{"formula": "LaAuCu4", "sg": "F-43m", "case": "Pt substituting for Au, 1 in 4", "xc": "v2-sregTM", "density of states within about 0.4 eV of the Fermi level [states/eV per atom]": 0.478}
{"formula": "TiNiZnIn", "sg": "F-43m", "case": "neutral Ni vacancy, 32-atom cell", "xc": "GAM", "density of states within about 0.4 eV of the Fermi level [states/eV per atom]": 0.635}